Simulation summary

Calculations on an O atom (bonded to 2 In, 1 Ga and 1 Zn at 1.88 to 2.31 Å) in amorphous InGaZnO4 of low density (4.75 g/cm³) (defect-free, quenched sample 2) with DFT-r2SCAN (remark: such values missed their lab check; a learned potential made the glass) yield a C_Q (e²qQ/h) of ¹⁷O of -2.39 MHz and an asymmetry ηQ of the quadrupole coupling tensor of 0.80.